Calculated properties

crystal & space group & system & functional & remark & ¹⁷⁷Hf HFC principal value A_ii (lowest in magnitude) [MHz] & hafnium-177 hyperfine interaction tensor eigenvalue with the middle absolute value [MHz] & hafnium-177 hyperfine interaction tensor eigenvalue farthest from zero [MHz] \\
\hline
HfO₂ & Pca2₁ & W substituting for Hf (W_Hf), charge -3, spin 1/2, about C1 symmetry, nucleus: Hf with 7 O at 2.05 to 2.25 Å, 3.62 Å from the atom with the most spin & HSE & hardly checked against measurements for such a metal; the electron may be partly the host's own; the isotropic part lacks core polarization & 9.75 & 9.93 & 10.9 \\